Simulation summary

## non-crystalline ZnSnO3, reaction Zn-O + NH3 → Zn-NH2 + H-O of one molecule with one Zn-O bond, at one 2.01 Å bond chosen for a low-lying TS, where the attacked Zn has 4 O neighbors and the leaving O has 2 Sn and 1 Zn, at 98° and 132° to the bond
rev-vdW-DF2 on r2SCAN+rVV10 geometries results
remark: the same calculation in r2SCAN+rVV10 missed its lab check on reaction energies; a learned potential made the glass; other bonds change too; the search is unsure in glasses with a metal; the energy may include a settling of the glass
ΔE_rxn (vs. free molecule + empty glass, negative = favourable): 0.93 eV

## the reaction CH2C(CH)CH2* → CH2C(C)CH2* + H* on Al-terminated NiAl(100)
RPBE//rev-vdW-DF2 results
remark: not checked against measurements
reaction energy with each species adsorbed separately: 0.50 eV